First-principles data

Formula	Symmetry	Theory	Result
alpha-ADN ((NH4)(N3O4))	-	r2SCAN+rVV10	mean Bader charge (N) 0.02 e; mean Bader charge (H) 0.50 e; mean Bader charge (O) -0.52 e
hexagonal Ba2CuZn2P3	No. 194	r²SCAN	mean Bader charge (Ba) 1.31 e; mean Bader charge (Cu) -0.01 e; mean Bader charge (Zn) 0.62 e; mean Bader charge (P) -1.28 e